Simulation summary

Crystal & Theory & Height of the ruthenium atom over the uppermost atoms of the pristine surface [Å] & Distance of Ru from the ideal lattice position [Å] & d$_{min}$(Ru–Rh) [Å] & Partial charge on Ru from Bader analysis [e] & Largest shift in a host atom's position [Å] \\
\hline
Ru-doped Rh(100) (one substitutional Ru in the topmost layer) & rev-vdW-DF2 & -0.05 & 0.05 & 2.60 & 0.15 & 0.03 \\